{"formula": "RuCo6", "sg": "C2/m", "xc": "DFT-PBEsol", "conventional unit cell angle β [°]": 97.90}